PET-OMat-S (machine-learned potential) predicts that Se4 Sn1 Zr1 in I-4 has an elastic constant C44 of 7.82 GPa, a Poisson's ratio (Hill average) of 0.247, a longitudinal speed of sound in a polycrystal of 1.926 km/s, a transverse speed of sound in a polycrystal of 1.116 km/s and an elastic Debye temperature of 113.0 K.
PET-MAD-S 1.6 (machine-learned potential) gives Al1 C1 Mo1 in P4/nmm an elastic constant C44 of 30.16 GPa, a Poisson's ratio (Hill average) of 0.350, a longitudinal speed of sound in a polycrystal of 6.714 km/s, a transverse speed of sound in a polycrystal of 3.224 km/s and an elastic Debye temperature of 465.8 K.
PET-OMat-S (machine-learned potential) predicts that HgHfN2 in R-3m has an elastic constant C44 of 7.14 GPa and a Poisson's ratio (Hill average) of 0.374.
PET-OMat-S (machine-learned potential) predicts that Ba2PdCuAl6 in R-3m has an elastic constant C44 of 29.22 GPa, a Poisson's ratio (Hill average) of 0.312, a longitudinal speed of sound in a polycrystal of 4.691 km/s, a transverse speed of sound in a polycrystal of 2.450 km/s and an elastic Debye temperature of 287.0 K.
DFT-PBEsol gives Ge2 Si1 Sn3 in I-4m2 an elastic constant C44 of 40.73 GPa, a Poisson's ratio (Hill average) of 0.253, a Vickers hardness (empirical estimate) of 4.922 GPa, a longitudinal speed of sound in a polycrystal of 4.343 km/s, a transverse speed of sound in a polycrystal of 2.497 km/s and an elastic Debye temperature of 271.8 K.
Stillinger-Weber (force field) predicts that Hg5 S3 Se1 Te1 in R3m has an elastic constant C44 of 18.13 GPa, a Poisson's ratio (Hill average) of 0.351, a longitudinal speed of sound in a polycrystal of 3.221 km/s, a transverse speed of sound in a polycrystal of 1.542 km/s and an elastic Debye temperature of 171.8 K.
r2SCAN+D3(BJ) predicts that As1 La1 Mn1 in P4/nmm (remark: doubtful) has an elastic constant C44 of 40.07 GPa, a Poisson's ratio (Hill average) of 0.239, a longitudinal speed of sound in a polycrystal of 4.412 km/s, a transverse speed of sound in a polycrystal of 2.585 km/s and an elastic Debye temperature of 304.0 K.
PET-OMat-S (machine-learned potential) gives WMo6 in R-3m an elastic constant C44 of 129.4 GPa, a Poisson's ratio (Hill average) of 0.301, a longitudinal speed of sound in a polycrystal of 5.999 km/s, a transverse speed of sound in a polycrystal of 3.198 km/s and an elastic Debye temperature of 423.6 K.
PET-OMAD-S (machine-learned potential) predicts that N1 O2 Sr1 Ta1 in I4cm has an elastic constant C44 of 106.1 GPa, a highest zone-centre vibration of the computed cell of 910.1 cm⁻¹, a Poisson's ratio (Hill average) of 0.219, a longitudinal speed of sound in a polycrystal of 5.926 km/s, a transverse speed of sound in a polycrystal of 3.556 km/s and an elastic Debye temperature of 498.6 K.
DFT-PBEsol predicts that As1 Ga7 P3 Sb3 in R3m has an elastic constant C44 of 33.82 GPa, a Poisson's ratio (Hill average) of 0.258, a Vickers hardness (empirical estimate) of 5.564 GPa, a longitudinal speed of sound in a polycrystal of 4.730 km/s, a transverse speed of sound in a polycrystal of 2.700 km/s and an elastic Debye temperature of 309.9 K.
DFT (LDA) predicts that Cd3HgSeTe3 in R3m has an elastic constant C44 of 12.97 GPa, a Poisson's ratio (Hill average) of 0.356, a longitudinal speed of sound in a polycrystal of 3.227 km/s, a transverse speed of sound in a polycrystal of 1.524 km/s and an elastic Debye temperature of 160.7 K.
PET-OMat-S (machine-learned potential) predicts that Fe1 Ta5 in P4/mmm has an elastic constant C44 of 53.93 GPa, a Poisson's ratio (Hill average) of 0.377, a longitudinal speed of sound in a polycrystal of 4.101 km/s, a transverse speed of sound in a polycrystal of 1.821 km/s and an elastic Debye temperature of 238.0 K.
PET-OMAD-S (machine-learned potential) gives As7 Ga3 In4 in R3m an elastic constant C44 of 24.80 GPa, a Poisson's ratio (Hill average) of 0.284, a Vickers hardness (empirical estimate) of 4.304 GPa, a longitudinal speed of sound in a polycrystal of 4.157 km/s, a transverse speed of sound in a polycrystal of 2.284 km/s and an elastic Debye temperature of 256.2 K.
PET-MAD-S 1.6 (machine-learned potential) gives B2 Ta2 W1 in P4/mbm an elastic constant C44 of 187.3 GPa, a Poisson's ratio (Hill average) of 0.180, a longitudinal speed of sound in a polycrystal of 5.502 km/s, a transverse speed of sound in a polycrystal of 3.437 km/s and an elastic Debye temperature of 489.6 K.
PET-OMat-S (machine-learned potential) gives Fe1 Ti4 in I4/m an elastic constant C44 of 39.86 GPa, a Poisson's ratio (Hill average) of 0.402, a longitudinal speed of sound in a polycrystal of 5.455 km/s, a transverse speed of sound in a polycrystal of 2.213 km/s and an elastic Debye temperature of 299.4 K.
DFT-PBEsol gives Cd3 Hg3 S2 Se4 in P3m1 an elastic constant C44 of 12.49 GPa, a Poisson's ratio (Hill average) of 0.375, a longitudinal speed of sound in a polycrystal of 3.313 km/s, a transverse speed of sound in a polycrystal of 1.481 km/s and an elastic Debye temperature of 165.1 K.